DFT (r2SCAN) predicts that Zr2CoOs [Fm-3m, #225] has a computed energy band gap of 0.00 eV.
hybrid DFT (HSE06) predicts that Sr3Al2As4 [C2/c, #15] has a computed energy band gap of 1.78 eV.